compound & system & theory & remark & vibrational frequency in the harmonic approximation [cm-1] \\
\hline
(101) surface of α-cristobalite SiO2 with 4.9 Q³ silanols/nm² & gain peak (mostly the O-H stretch of OH bonded to Hf) in the infrared difference spectrum (after less before, reacting groups only, field normal to the surface, 20 cm-1 line width) of the step Hf-O-H* + AlMe3 → Hf-O-AlMe2* + CH4 (earlier: HfCl4 binds at O-H and loses Cl as HCl, then H2O replaces the grafted group's Cl with OH, releasing HCl (three times)), 1.6 nm² cell & r²SCAN+rVV10 & such values missed their lab check in r2SCAN+rVV10; the product may have lower forms & 3863 \\